DFT-r2SCAN gives non-crystalline W0.5N0.3Si0.2 (remark: a learned potential made the glass) a harmonic heat capacity (500 K) of 0.224 J/(g K) and a harmonic heat capacity (600 K) of 0.230 J/(g K).
r2SCAN+rVV10 predicts that non-crystalline (PbO)0.274(Bi2O3)0.039(SiO2)0.687 (remark: a learned potential made the glass) has a harmonic heat capacity (100 K) of 0.176 J/(g K), a harmonic heat capacity (150 K) of 0.246 J/(g K), a harmonic heat capacity (200 K) of 0.302 J/(g K), a harmonic heat capacity (250 K) of 0.348 J/(g K), a harmonic heat capacity (300 K) of 0.386 J/(g K) and a harmonic heat capacity (400 K) of 0.442 J/(g K).
DFT-r2SCAN predicts that a-Co7Fe69P24 (remark: a learned potential made the glass) has a harmonic heat capacity (500 K) of 0.479 J/(g K) and a harmonic heat capacity (600 K) of 0.484 J/(g K).
r2SCAN+rVV10 predicts that non-crystalline Si0.52Y0.29K0.13Ca0.06O1.6 (remark: a learned potential made the glass) has a harmonic heat capacity (100 K) of 0.257 J/(g K), a harmonic heat capacity (150 K) of 0.378 J/(g K), a harmonic heat capacity (200 K) of 0.471 J/(g K), a harmonic heat capacity (250 K) of 0.544 J/(g K), a harmonic heat capacity (300 K) of 0.603 J/(g K) and a harmonic heat capacity (400 K) of 0.687 J/(g K).
r2SCAN+rVV10 predicts that amorphous In47Sn31Si22 oxide (remark: a learned potential made the glass) has a harmonic heat capacity (100 K) of 0.173 J/(g K), a harmonic heat capacity (150 K) of 0.253 J/(g K), a harmonic heat capacity (200 K) of 0.317 J/(g K), a harmonic heat capacity (250 K) of 0.365 J/(g K), a harmonic heat capacity (300 K) of 0.402 J/(g K) and a harmonic heat capacity (400 K) of 0.451 J/(g K).
r2SCAN+rVV10 predicts that non-crystalline Si0.64B0.29Al0.07OxNy (N/(N+O) = 0.64) (remark: a learned potential made the glass) has a harmonic heat capacity (500 K) of 1.03 J/(g K) and a harmonic heat capacity (600 K) of 1.11 J/(g K).
r2SCAN+rVV10 predicts that amorphous Si18Se39S28Te15 (remark: a learned potential made the glass) has a harmonic heat capacity (100 K) of 0.231 J/(g K), a harmonic heat capacity (150 K) of 0.282 J/(g K), a harmonic heat capacity (200 K) of 0.314 J/(g K), a harmonic heat capacity (250 K) of 0.335 J/(g K), a harmonic heat capacity (300 K) of 0.349 J/(g K) and a harmonic heat capacity (400 K) of 0.365 J/(g K).
DFT-r2SCAN predicts that a-B20Fe61P19 (remark: a learned potential made the glass) has a harmonic heat capacity (100 K) of 0.237 J/(g K), a harmonic heat capacity (150 K) of 0.348 J/(g K), a harmonic heat capacity (200 K) of 0.419 J/(g K), a harmonic heat capacity (250 K) of 0.465 J/(g K), a harmonic heat capacity (300 K) of 0.496 J/(g K) and a harmonic heat capacity (400 K) of 0.532 J/(g K).
r2SCAN+rVV10 gives non-crystalline In19Se70Sn11 (remark: a learned potential made the glass) a harmonic heat capacity (500 K) of 0.273 J/(g K) and a harmonic heat capacity (600 K) of 0.274 J/(g K).
r2SCAN+rVV10 predicts that non-crystalline C0.7Si0.24H0.06 (2.014 g/cc) (remark: a learned potential made the glass) has a harmonic heat capacity (100 K) of 0.211 J/(g K), a harmonic heat capacity (150 K) of 0.381 J/(g K), a harmonic heat capacity (200 K) of 0.542 J/(g K), a harmonic heat capacity (250 K) of 0.684 J/(g K), a harmonic heat capacity (300 K) of 0.807 J/(g K) and a harmonic heat capacity (400 K) of 1.00 J/(g K).
DFT-r2SCAN gives a-Co0.9Zr0.1 (remark: a learned potential made the glass) a harmonic heat capacity (500 K) of 0.390 J/(g K) and a harmonic heat capacity (600 K) of 0.394 J/(g K).
r2SCAN+rVV10 predicts that non-crystalline Ag25Ge9Te66 (remark: a learned potential made the glass) has a harmonic heat capacity (500 K) of 0.210 J/(g K) and a harmonic heat capacity (600 K) of 0.211 J/(g K).
r2SCAN+rVV10 predicts that amorphous La71Zr29 oxide (remark: a learned potential made the glass) has a harmonic heat capacity (100 K) of 0.175 J/(g K), a harmonic heat capacity (150 K) of 0.251 J/(g K), a harmonic heat capacity (200 K) of 0.303 J/(g K), a harmonic heat capacity (250 K) of 0.338 J/(g K), a harmonic heat capacity (300 K) of 0.361 J/(g K) and a harmonic heat capacity (400 K) of 0.390 J/(g K).
r2SCAN+rVV10 gives non-crystalline Ge38Se40Te22 (remark: a learned potential made the glass) a harmonic heat capacity (500 K) of 0.281 J/(g K) and a harmonic heat capacity (600 K) of 0.282 J/(g K).
r2SCAN+rVV10 gives amorphous Hf77Al15Zr8 oxynitride with 22% N (remark: a learned potential made the glass) a harmonic heat capacity (500 K) of 0.343 J/(g K) and a harmonic heat capacity (600 K) of 0.356 J/(g K).
r2SCAN+rVV10 gives non-crystalline Ti0.52Si0.3La0.18O1.91 (remark: a learned potential made the glass) a harmonic heat capacity (100 K) of 0.224 J/(g K), a harmonic heat capacity (150 K) of 0.344 J/(g K), a harmonic heat capacity (200 K) of 0.440 J/(g K), a harmonic heat capacity (250 K) of 0.514 J/(g K), a harmonic heat capacity (300 K) of 0.572 J/(g K) and a harmonic heat capacity (400 K) of 0.651 J/(g K).
r2SCAN+rVV10 gives amorphous Al67Zr27Nb6 oxide (remark: a learned potential made the glass) a harmonic heat capacity (100 K) of 0.194 J/(g K), a harmonic heat capacity (150 K) of 0.329 J/(g K), a harmonic heat capacity (200 K) of 0.445 J/(g K), a harmonic heat capacity (250 K) of 0.538 J/(g K), a harmonic heat capacity (300 K) of 0.609 J/(g K) and a harmonic heat capacity (400 K) of 0.705 J/(g K).
r2SCAN+rVV10 gives non-crystalline Ge7S50Sb35Se8 (remark: a learned potential made the glass) a harmonic heat capacity (500 K) of 0.346 J/(g K) and a harmonic heat capacity (600 K) of 0.349 J/(g K).
r2SCAN+rVV10 gives amorphous C64Si22N14 at 2.626 g/cm³ (remark: a learned potential made the glass) a harmonic heat capacity (500 K) of 1.10 J/(g K) and a harmonic heat capacity (600 K) of 1.21 J/(g K).
r2SCAN+rVV10 predicts that non-crystalline In8S36Se56 (remark: a learned potential made the glass) has a harmonic heat capacity (500 K) of 0.373 J/(g K) and a harmonic heat capacity (600 K) of 0.377 J/(g K).
r2SCAN+rVV10 predicts that non-crystalline Si0.62B0.22C0.1N0.06 (2.080 g/cc) (remark: a learned potential made the glass) has a harmonic heat capacity (500 K) of 0.980 J/(g K) and a harmonic heat capacity (600 K) of 1.02 J/(g K).
r2SCAN+rVV10 predicts that non-crystalline Si0.71La0.19Sr0.1O1.805 (remark: a learned potential made the glass) has a harmonic heat capacity (100 K) of 0.225 J/(g K), a harmonic heat capacity (150 K) of 0.332 J/(g K), a harmonic heat capacity (200 K) of 0.417 J/(g K), a harmonic heat capacity (250 K) of 0.486 J/(g K), a harmonic heat capacity (300 K) of 0.543 J/(g K) and a harmonic heat capacity (400 K) of 0.627 J/(g K).
r2SCAN+rVV10 predicts that non-crystalline As5Ge26Se25Te44 (remark: a learned potential made the glass) has a harmonic heat capacity (100 K) of 0.189 J/(g K), a harmonic heat capacity (150 K) of 0.218 J/(g K), a harmonic heat capacity (200 K) of 0.232 J/(g K), a harmonic heat capacity (250 K) of 0.239 J/(g K), a harmonic heat capacity (300 K) of 0.243 J/(g K) and a harmonic heat capacity (400 K) of 0.247 J/(g K).
DFT-r2SCAN gives amorphous Mg70Cu30 (remark: a learned potential made the glass) a harmonic heat capacity (500 K) of 0.673 J/(g K) and a harmonic heat capacity (600 K) of 0.679 J/(g K).